Calculated properties

| crystal | space group | case | method | result |
|---|---|---|---|---|
| monoclinic Cr1 O6 Pd2 | #12 | spins alternating (110) planes | r2SCAN+rVV10 | largest atomic spin magnetic moment 2.066 Bohr magnetons; energy relative to the FM-initialized state 44.49 meV per Cr atom |
| orthorhombic CH3Cl3Sn | #62 | at 1 GPa | r2SCAN0 | calculated lowest direct bandgap 6.249 eV |
| Ni3Pt4Cu | P4/mmm | at 2.5 GPa | HSE | density of states within about 0.2 eV of the Fermi energy 0.337 states/eV per atom; spin polarisation in the vicinity of the Fermi level -30.25 %; largest atomic spin magnetic moment 1.325 Bohr magnetons |
| rhombohedral Au1 Ba2 Ir1 | #160 | -1.2% biaxial strain in the (0001) plane | SevenNet-l3i5 (machine-learned potential) | volume per atom 37.6 A^3/atom |